* monoclinic hafnia, Br replacing O, 3-fold Hf-coordinated O site, mean distance 2.08 Å, total magnetic moment 1 μB for q = +4 and 0 μB for q = +3: HISS (remark: it has rearranged away from the named sites; one charge is never the lowest (negative U); the host itself traps this carrier about as well; this method missed its lab check) transition level (+4/+3) above E_v 0.52 eV, transition level (+4/+3) below E_c 6.05 eV
* m-zirconium dioxide, missing Zr atom, net magnetization 1 μB (q = -3), 0 μB (q = -4): r2SCAN meta-GGA (remark: one charge is never the lowest (negative U); this method missed its lab check) transition level (-3/-4) above E_v 1.06 eV, transition level (-3/-4) below E_c 3.10 eV
* low-density amorphous InGaZnO4 (mass density 5.53 g/cm³) containing an O_i defect, peroxide site, bond lengths at q = 0: O(1)–Ga 1.91 Å, O(1)–Zn 2.02 Å, O(2)–Zn 1.90 Å, O(2)–In 2.20 Å: HSE06 hybrid DFT (remark: a learned potential made the glass; not checked against measurements, and a related check on crystals missed; one site in one model) transition level (0/-2) above E_v 1.38 eV
* β-Si3N4 (P63/m), interstitial N, in its lowest form at each charge: DD-r2SCAN (remark: not checked against measurements) donor level (+1/0) above E_v 1.60 eV, ∂(ε(+1/0) − E_VBM)/∂P -2 meV/GPa, shift per unit pressure of the (+1/0) trap depth measured from the conduction band edge, E_C − E_T 16 meV/GPa